Calculated properties

| crystal | symmetry | theory | result |
|---|---|---|---|
| Pb3Mg3HfO6(SO4)2 | P321 | r²SCAN+rVV10 | crystallographic density Dx 5.90 g/cm3; ΔE vs. competing phases 89 meV per atom; cohesive energy 5.11 eV/atom |
| Ca3EuO4 | Pm-3m | DFT (r2SCAN) | largest atom-resolved magnetic moment 6.57 μB; saturation magnetic polarisation Js 0.70 T; magnitude of the spin polarization at the Fermi level 86 %; energy gain of the FM state over the most stable alternative spin configuration 15 meV per magnetic atom |